First-principles data

## uncovered TiN(100) vs. amorphous Si3N4 functionalized with NH2 at 4.3/nm² and NH at 4.3/nm², initial uptake of bis(cyclopentadienyl)ruthenium after the inhibitor aniline (100 Pa; a layer with a one-molecule gap in each cell wherever it stays), precursor gas at 10 Pa
transition-state theory on rev-vdW-DF2//r²SCAN+rVV10 (no better than guessing on published processes) results
remark: this method missed its lab check on sticking probabilities; first steps on ideal surfaces, not a film's selectivity; one patch of a glass that a learned potential made; the limits are for a further step that takes 1 s or no time; the slab has a lower form; this approach missed its lab check on selectivity; uptake on TiN(100) is rough
lower-bound log₁₀ uptake-rate ratio, TiN(100)/Si3N4, at 150 °C: 20.9
upper bound on log10(r_TiN(100)/r_Si3N4) at 150 °C: 24.8